## Na2LiAlF6 (space group P21/c), (10-1) surface, ending in F over F
r²SCAN results
surface energy: 0.62 J/m²

## chalcopyrite-type ZnSnSb2 (110) surface, top layer Sb, then ZnSn
r2SCAN+rVV10 results
empty surface states below conduction bottom: 0.14 eV
tensile surface stress averaged over directions: 0.5 N/m

## Co2Se2BrCl (space group #25)
r2SCAN+rVV10 results
nearest neighbours (Co–Cl): 2.29 Å
nearest neighbours (Co–Se): 2.33 Å
nearest neighbours (Co–Br): 2.39 Å

## Sc4HfAg3 (101) surface (space group #123), top layer a half-occupied layer of Ag, then Sc and Ag
r²SCAN results
outer atoms move out from slab middle (Ag): 0.00 Å